Simulation summary

[r2SCAN meta-GGA] BiAlNi2Ti2 (I-42d, tetragonal): Ti–Ni nearest-neighbor distance = 2.42 Å, Ni–Al nearest-neighbor distance = 2.48 Å, Ni–Bi nearest-neighbor distance = 2.61 Å
[r2SCAN meta-GGA] CrMn2Ge (Fm-3m, cubic): Mn–Cr nearest-neighbor distance = 2.67 Å, Mn–Ge nearest-neighbor distance = 2.67 Å
[r2SCAN+rVV10] CeLa3Rb3S8 (R-3m, rhombohedral): Ce–S nearest-neighbor distance = 2.75 Å, La–S nearest-neighbor distance = 2.89 Å, Rb–S nearest-neighbor distance = 3.36 Å
[r2SCAN meta-GGA] LiBa2NpO6 (C2/m): Np–O nearest-neighbor distance = 2.01 Å, Li–O nearest-neighbor distance = 2.18 Å, Ba–O nearest-neighbor distance = 2.82 Å
[r2SCAN+U] Mn8O13F3 (Pm, monoclinic): Mn–O nearest-neighbor distance = 1.84 Å, Mn–F nearest-neighbor distance = 1.97 Å
[r2SCAN+rVV10] Sr8AsN4 (C2/m, monoclinic): Sr–N nearest-neighbor distance = 2.50 Å, Sr–As nearest-neighbor distance = 3.12 Å
[r2SCAN meta-GGA] PdRh4Y5 (P4/mmm, tetragonal): Y–Rh nearest-neighbor distance = 2.95 Å, Y–Pd nearest-neighbor distance = 3.02 Å
[r2SCAN meta-GGA] hcp Tb (P63/mmc, hexagonal): dNN(Tb–Tb) = 3.55 Å
[r2SCAN meta-GGA] Ga3RuY3Si2 (P-62m, hexagonal): Ru–Ga nearest-neighbor distance = 2.65 Å, Ga–Si nearest-neighbor distance = 2.71 Å, Y–Ru nearest-neighbor distance = 2.87 Å
[r2SCAN meta-GGA] Ru5CoNb4 (C2/m, monoclinic): Nb–Ru nearest-neighbor distance = 2.57 Å, Nb–Co nearest-neighbor distance = 2.64 Å, Co–Ru nearest-neighbor distance = 2.66 Å
[r2SCAN+rVV10] C15H18ClF2NO (C2, monoclinic): H–N nearest-neighbor distance = 1.07 Å, C–H nearest-neighbor distance = 1.08 Å, C–F nearest-neighbor distance = 1.34 Å, dNN(C–C) = 1.39 Å, C–O nearest-neighbor distance = 1.42 Å, C–N nearest-neighbor distance = 1.49 Å
[r2SCAN meta-GGA] Ni2ScLaP2 (P-3m1, trigonal): Ni–P nearest-neighbor distance = 2.25 Å, Sc–Ni nearest-neighbor distance = 2.80 Å, La–P nearest-neighbor distance = 3.09 Å
[r2SCAN+U] PtNiTl2O6 (C2/m, monoclinic): Pt–O nearest-neighbor distance = 1.99 Å, Ni–O nearest-neighbor distance = 2.02 Å, Tl–O nearest-neighbor distance = 2.14 Å
[r2SCAN meta-GGA] TcMo2Se4 (P-1, triclinic): Mo–Se nearest-neighbor distance = 2.49 Å, Tc–Se nearest-neighbor distance = 2.54 Å
[r2SCAN+U] Fe2MgBa2B2P4O18 (P1, triclinic): B–O nearest-neighbor distance = 1.39 Å, P–O nearest-neighbor distance = 1.50 Å, Fe–O nearest-neighbor distance = 1.93 Å, Mg–O nearest-neighbor distance = 1.97 Å, Ba–O nearest-neighbor distance = 2.71 Å
[r2SCAN meta-GGA] Ga4AuRh (Imma, orthorhombic): Rh–Ga nearest-neighbor distance = 2.51 Å, Au–Ga nearest-neighbor distance = 2.65 Å